First-principles data

* amorphous HfO2 with 6.7 OH per nm², reaction O-H* + Y(MeCp)3 → O-Y(MeCp)2* + MeCpH (Y(MeCp)3 = tris(methylcyclopentadienyl)yttrium) at a full inhibitor layer of aniline (bound by aniline + OH* → C6H6N* + H2O; 4.2 per nm²), less one molecule per cell,, 1.19 nm² cell: ωB97M-V//r2SCAN+rVV10 (remark: not checked against measurements; a surface atom is drawn up, over an unknown barrier; one patch of a glass that a learned potential made) reaction energy to the adsorbed products, relative to the separated reactants 0.81 eV